Computed values

[r²SCAN+rVV10] M-phase (P21/c) Hf0.5Zr0.5O2 (-111) film with 6 layers of metal ions and vacuum on both sides, Hf and Zr in alternate planes, bare, doped with 1 Sr for Hf and 1 O vacancy per 44 Å² cell, dopants in the second cation layer (remark: not checked against measurements; includes a move of the O vacancy to the surface): average effective coordination number (ECN) of strontium atoms = 6.9, mean distance from Sr to its bonded neighbours = 2.428 Å, mean net atomic charge of Sr from Bader analysis = 1.59 e, closest Sr-to-O-vacancy distance = 4.93 Å, bond-vector change averaged over bonds far from the dopants = 0.01 Å